First-principles data

Compound	System	Theory	Remark	Result
antiparallel bilayer of PtSe2 on GaSe midway between AbbA BaC and AbbA CbA stacking	sites lettered from the bottom, anions in capitals, strained to a common lattice	HSE06-D3(BJ) on r²SCAN+rVV10 geometries	not checked against measurements; sensitive to the layer spacing, which this method didn't relax	ΔE_stack w.r.t. AbbA BaC 20.36 meV per unit cell
antiparallel bilayer of CdI2-type PbCl2 on InSe in AbbA AcB stacking	sites lettered from the bottom, anions in capitals, strained to a common lattice	optB86b-vdW	not checked against measurements; sensitive to the choice of valence shells	ΔE_stack w.r.t. AbbA BaC 79.91 meV per unit cell; interlayer distance between facing atomic planes 3.680 Å